rocksalt magnesia, point defect Cr_Mg, charge 0, spin 2, about D4h symmetry; HSE06 hybrid DFT; sum of Cr atomic spin populations 3.66 electrons; sum of Mg atomic spin populations 0.03 electrons; sum of O atomic spin populations 0.30 electrons
monoclinic zirconium oxide (space group #14), point defect Cr_Zr, charge 0, spin 1, about C1 symmetry; r²SCAN on HSE06 geometries; sum of Cr atomic spin populations 2.02 electrons; sum of O atomic spin populations -0.05 electrons; sum of Zr atomic spin populations 0.03 electrons